DFT results

formula, symmetry, functional, result
Ca2Pd3Bi2, C2/m, r2SCAN meta-GGA, "electrons per atom (filled shells, Pd 4d) 9.5; band centre from the Fermi level (filled shells, Pd 4d) -2.75 eV; electrons per atom (filled shells, Bi 6s) 1.8; band centre from the Fermi level (filled shells, Bi 6s) -11.31 eV; electrons per atom (filled shells, Bi 6p) 3.9; band centre from the Fermi level (filled shells, Bi 6p) -2.99 eV"
Ti3O4, "Fmm2, orthorhombic", r²SCAN+U shifted to the HSE06 gap, calculated onset above band gap 0.88 eV; onset of direct absorption at 10 per μm 1.73 eV; direct absorption at 589 nm 76 per μm; efficiency of an ideal solar cell 0.5 μm thick by direct absorption 10.7 %